DFT results

At the r²SCAN+SOC level, Cu1 H1 Li1 (space group P4/mmm) shows an electronic DOS in a window of about ±0.2 eV centered on the Fermi energy of 0.223 states/eV per atom and an average Fermi velocity of 8.489 10⁵ m/s.
According to HSE, Mo2N (dimolybdenum nitride) (space group P-31m) has an electronic DOS in a window of about ±0.2 eV centered on the Fermi energy of 0.475 states/eV per atom.
According to vdW-DF-cx, Ag1 Fe2 Ni3 (space group P4/mmm) has an electronic DOS in a window of about ±0.2 eV centered on the Fermi energy of 0.782 states/eV per atom, a spin polarization around the Fermi energy of -53.88 % and a maximum spin magnetic moment on a single atom of 2.605 μ_B.
At the HSE12s+SOC level, Y4AgGa (space group P4/mmm) shows an electronic DOS in a window of about ±0.2 eV centered on the Fermi energy of 1.037 states/eV per atom.
At the r²SCAN+D3(BJ)-ATM level, CaPtZnAl2 (space group I4mm) shows an electronic DOS in a window of about ±0.2 eV centered on the Fermi energy of 0.455 states/eV per atom.
At the GGA-PBEsol level, Al1 Ni1 Sc1 (space group P6_3/mmc) shows an electronic DOS in a window of about ±0.2 eV centered on the Fermi energy of 0.562 states/eV per atom, a G_VRH of 48.75 GPa, a Young's modulus (Voigt–Reuss–Hill average) of 127.2 GPa, a directionally averaged bare plasma frequency of 4.498 eV, a Drude plasma frequency for light polarized in the basal plane of 3.990 eV and an intraband plasma frequency ω_p (E ∥ c) of 5.373 eV.
At the GGA-PBEsol level, Hf3 Pd2 Zn1 (space group P4mm) shows an electronic DOS in a window of about ±0.2 eV centered on the Fermi energy of 0.793 states/eV per atom, a G_VRH of 49.06 GPa, a Young's modulus (Voigt–Reuss–Hill average) of 132.4 GPa, a C11 of 188.2 GPa, a C12 of 119.3 GPa and a C13 of 132.6 GPa.
According to GGA-PBEsol, Sn1 Ta1 V2 (space group Cmcm) (on the lattice of Ti2TaSn) has an electronic DOS in a window of about ±0.2 eV centered on the Fermi energy of 0.953 states/eV per atom.